{"formula": "cubic perovskite yttrium orthoaluminate", "xc": "DFT-PBE", "lattice constant a [Å]": 3.713, "density [g/cm³]": 5.317, "mean distance to the nearest neighbour [Å]": 2.010, "mean distance from Y to its 12 nearest neighbours [Å]": 2.625, "measured": "YAlO3 (perovskite, Pnma): density = 5.37 g/cm³ (single crystal)"}